{"formula": "Na3NpF7", "sg": "Cm", "xc": "r²SCAN+U", "atomic volume [A^3/atom]": 15.0}
{"formula": "RaCl2·2H2O", "sg": "P2_1/c", "xc": "r²SCAN", "atomic volume [A^3/atom]": 15.4}
{"formula": "SrMnN2", "sg": "Cmce", "xc": "r²SCAN", "atomic volume [A^3/atom]": 14.3}
{"formula": "Y3Al5S12", "sg": "Ia-3d", "xc": "r²SCAN", "atomic volume [A^3/atom]": 20.5}